r2SCAN meta-GGA run on Zn7Mo (space group Fm-3m), He_{i} defect (remark: with one Zn atom pushed out of its site) finished: V(host + one He atom) − V(host) = 13.3 Å3
r2SCAN meta-GGA run on Pd3Ni8As4 (space group Fm-3m), He_{i} defect finished: V(host + one He atom) − V(host) = 9.1 Å3, change in total magnetic moment of the cell on adding one He atom = 0.00 μB